PET-OMat-S (machine-learned potential) predicts that Ta2Nb3N5 in P-6m2 has a bulk modulus of 329 GPa.